Computed values

compound  space group  case  theory  remark  result
monoclinic LaNbO4  -  interstitial O, at the chemical potential limit most favorable to the defect  r2SCAN with HSE06 band edges  further charges may be stable  E_form (EF at midgap) 1.64 eV
Hg2(AsO4)F  C2/c  H interstitial, μi fixed by the host's decomposition phases  r2SCAN with HSE06 band edges  -  E_form (EF at midgap) -0.08 eV
Mn2O(BO3)  P2_1/c  (10-1) slab, O (out of Mn2O3B) termination above Mn2O2B (out of Mn2O3B) and O  r2SCAN+U  -  out-of-plane displacement of outer oxygen atoms (positive away from the slab centre) -0.28 angstrom
Ba2InMoO6 (barium indium molybdenum oxide)  I4/mmm  (101) slab, half a layer of In termination above BaO3  r2SCAN+U  -  γ_surf 0.7 J/m2
β-Ga2O3  C2/m  Ge on Ga's site next to a vacancy of Ga  PBE0  the host may rearrange around Ge_Ga–v_Ga(+1); v_Ga can rearrange into a lower defect  pair binding energy for Ge(Ga) (q = +1) + V(Ga) (q = 0) → (Ge(Ga)-V(Ga)) (q = +1) (energy released on pairing) 0.01 eV
Bi2NiTiO6 (bismuth nickel titanium oxide)  R3  (11-20) slab, O termination above O and O, from the bulk band edges  r2SCAN+U  -  valence band maximum below the vacuum level 6.0 eV
ZnInGaO4 (zinc indium gallium oxide)  R3m  vacancy on the O sublattice, position 3a, x/a = 0, y/b = 0, z/c = 0.36  r2SCAN with HSE06 band edges  further charges may be stable  (2+/0) transition level above the valence band 2.68 eV; (2+/0) transition level below the conduction band 0.33 eV
intermetallic CaIrIn4  Pmma  (100) slab, In termination above In and CaIrIn and, on the other side, In termination above CaIrIn  r²SCAN  -  average surface energy 1.04 J/m2; half the trace of the mean surface stress tensor (tensile positive) 0.4 N/m